CuMnO2 (space group C2/m) was studied in r2SCAN, with HSE06's ε∞, where its highest vibration at Γ, with the longitudinal shift equals 745 cm⁻¹ and its static birefringence equals 1.04.
Within r2SCAN+U, the (2-1-12) surface of BaNi2F6 (space group P-31m) (remark: perhaps lowered by a distortion) is found to have a surface energy of 0.52 J/m2.
Within r²SCAN, Ni5Cu6 (space group C2/m) is found to have a density of 9.31 g/cm³, an energy above competing phases of 50 meV/atom, a cohesive energy of 4.19 eV/atom and a states at Fermi level of 0.82 per eV per atom.
defect chalcopyrite ZnGa2S4 (space group I-4) was studied in an optimally tuned hybrid with spin-orbit coupling, where its calculated band gap equals 4.00 eV.
LaMnGaO5 (space group Pbam) was studied in r2SCAN+U, where its density equals 6.00 g/cm³ and its energy above competing phases equals -24 meV/atom.
The (311) surface of Fe2Pd (space group Fd-3m) was studied in r²SCAN, where its surface energy equals 2.03 J/m2.
Al4SiC4 (space group P63mc) was studied in Boltzmann equation in r2SCAN, where its share of the lattice thermal conductivity that is tunnelling between modes at 300 K by the Boltzmann equation in r2SCAN equals 1.17 %, its ratio of the best direction's lattice thermal conductivity to the worst's at 300 K by the Boltzmann equation in r2SCAN equals 1.62, its lattice thermal conductivity in its worst direction at 300 K by the Boltzmann equation in r2SCAN equals 19.92 W/(m K), its mean width of the phonons, as a share of their frequency, at 300 K by the Boltzmann equation in r2SCAN equals 0.89 %, its mean lattice thermal conductivity at 300 K by the Boltzmann equation in r2SCAN equals 28.13 W/(m K) and its mean lattice thermal conductivity in r2SCAN at 300 K in grains of 50 nm equals 13.6 W/(m K).
Within r²SCAN, CrB-type HfAl is found to have a ratio of the second-greatest to the greatest of the three principal plasma energies of 0.58, a share of sunlight that a flat surface absorbs of 46 %, a transmittance of daylight through a film 10 nm thick of 27 %, a plasmonic quality −ε1/ε2 at 250 nm of 0.14, a reflectance at 250 nm of 47 % and a contrast of the reflectance between polarisations at 250 nm of 15 points.